## Zr8Pt2AgAu (I4/mmm), -0.8% biaxial strain in the (100) plane
DFT-r2SCAN results
cell volume per atom: 20.5 Å³ per atom

## KNaLi2Te2 (P4mm)
DFT-PBEsol results
cell volume per atom: 26.9 Å³ per atom

## monoclinic gallium antimonide (C2/m)
DFT-PBEsol results
cell volume per atom: 28.8 Å³ per atom

## rhombohedral Ba2SrCaBi2Br2 (R3m)
DFT-PBEsol results
cell volume per atom: 39.4 Å³ per atom